With r2SCAN, we obtain for Mn$_{5}$MoTi$_{4}$ (#123) a volume of 13.4 Å3/atom.

Calculations on CuAsTe (#62) with r2SCAN yield a ⟨ε$_{2}$^inter⟩ (800–2500 nm) of 13.